First-principles data

formula; space group; functional; density of states within about 0.2 eV of the Fermi level [states/eV per atom]
Pd6InSb; P4/mmm; DFT (r2SCAN); 0.292